Calculated properties

| Crystal | Symmetry | System | measured | Functional | Remark | Result |
|---|---|---|---|---|---|---|
| SrGd2Si2Se8 | Cc | - | - | PBE+U | - | calculated gap between filled and empty bands at the mesh's k-points, which can be wider than the band gap (0 if under 0.1 eV) 2.08 eV |
| ZrCl4 | P2/c | -3% uniaxial strain along [100], other dimensions held | - | PBE+D3(BJ) | - | lowest optical phonon at the zone centre (negative if imaginary) 50.35 cm⁻¹; mean electronic relative permittivity 3.488; long-wavelength refractive index (mean over directions) 1.867 |
| ordered Ge0.5Sn0.5TiO3 | Fm-3m | - | - | DFT-PBEsol | doubtful | mean electron mass 0.61 m_e |
| ordered In0.5Al1.5O3 | Cm | +0.8% biaxial strain in the (010) plane | - | DFT-r2SCAN | - | volume 10.7 Å³/atom |
| MgScSe2I | I-4m2 | - | - | DFT-PBE | - | volume 30.2 Å³/atom |
| GeBiSbTe4 | - | isolated sheet, +3% uniaxial strain along a shortest lattice vector | - | DFT-HSE06 | doubtful | electron affinity 4.44 eV |
| SiC | P3m1 | +3% uniaxial strain along [0001], other dimensions held | unstrained SiC (4H, P63mc): hole mass = 1 m_e (density-of-states) | DFT-PBEsol | - | hole mass (harmonic mean over directions) 0.599 m_e; energy relative to the unstrained cell 15.21 meV/atom; uniaxial stress, positive in tension 15.34 GPa |
| ordered Sr0.5Ca0.5CuBi2 | P4mm | - | - | DFT-PBE | - | density 8.242 g/cm³; mean distance to the nearest neighbour 3.032 Å; lattice constant a 4.623 Å; lattice constant c 10.28 Å; mean distance from the Cu site to its 4 nearest neighbours 2.766 Å |
| CoNi3Si8 | C2/m | - | - | vdW-DF-C09 | - | density of states within about 0.4 eV of the Fermi level 0.208 states/eV per atom |
| Mg2Sc2AlGaO8 | Pm | -0.8% uniaxial strain along [100] | - | DFT (LDA) | - | longest distance from Ga to its first shell of neighbours 1.928 Å; mean transverse strain 0.274 % |
| beta-Si3N4 | P63/m | +2.25% biaxial strain in the (11-20) plane | unstrained Si3N4 (γ, spinel, Fd-3m): band gap = 5.05 eV (direct) | PBE+D3 | - | calculated smallest direct gap 4.180 eV |
| Hf3Mo3C2N4 | P-3m1 | - | - | DFT-r2SCAN | - | lattice constant a 3.073 Å; lattice constant c 16.73 Å; density 10.96 g/cm³; mean distance to the nearest neighbour 2.242 Å |